Crystal	Symmetry	Case	Functional	Remark	Result
Ta2W3Ru4	P-3m1	on the lattice of Ta2W3Mo4	BEEF-vdW	doubtful	N(E) within ~0.2 eV of E_F 1.266 states/eV per atom
PbGeTe4	I422	+1% biaxial strain in the (001) plane, other dimensions held	HSE06	-	N(E) within ~0.2 eV of E_F 0.081 states/eV per atom; E(ε) − E(0) 2.209 meV atom⁻¹; mean in-plane stress (negative in compression) 1.127 GPa
LiSSbSe	Pm	lattice parameters set to LiSeAsS values	WC	-	N(E) within ~0.2 eV of E_F 0.021 states/eV per atom
PbPd5	C2/m	-	r²SCAN-L	-	N(E) within ~0.2 eV of E_F 0.663 states/eV per atom
AgVZr	P4/nmm	under 2.5 GPa	r²SCAN-L	-	N(E) within ~0.2 eV of E_F 0.845 states/eV per atom
IrPt	R-3m	on the lattice of IrRh	LDA	-	N(E) within ~0.2 eV of E_F 1.213 states/eV per atom; mean Fermi velocity ⟨v_F⟩ 5.296 10⁵ m/s
GePtSi	Imm2	-	r2SCAN	-	N(E) within ~0.2 eV of E_F 0.392 states/eV per atom; mean Fermi velocity ⟨v_F⟩ 8.968 10⁵ m/s
BaNiSbSn	Cmcm	-	HSE06	-	N(E) within ~0.2 eV of E_F 0.330 states/eV per atom
AlIn3Se6	R3	+0.75% (0001) biaxial strain	PBEsol	-	N(E) within ~0.2 eV of E_F 0.122 states/eV per atom; E(ε) − E(0) 1.084 meV atom⁻¹; mean in-plane stress (negative in compression) 0.952 GPa
Ag3Al4Cu	P4/mmm	-	LDA	-	N(E) within ~0.2 eV of E_F 0.365 states/eV per atom
InO2Ti4Zn	P-6m2	ε_biax = +2.4% in the (10-10) plane, all other strains zero	PBEsol	-	N(E) within ~0.2 eV of E_F 0.685 states/eV per atom; E(ε) − E(0) 15.86 meV atom⁻¹; mean in-plane stress (negative in compression) 7.429 GPa
Ni3SiZn3	R-3m	lattice parameters set to Ni3Zn3Ga values	WC	doubtful	N(E) within ~0.2 eV of E_F 0.504 states/eV per atom